Computed values

Task: estimate the GFN1-xTB (tight binding) result for Ti3HfO8 (Immm).
Answer: energy relative to the Cmmm order -0.834 meV/atom

Q: What does WC give for AlY3N4 (I4/mmm) (Immm order with 50% unlike pairs) (remark: doubtful: it includes the strain energy of another functional's geometry)?
A: The energy relative to the Cmmm order is 23.50 meV/atom.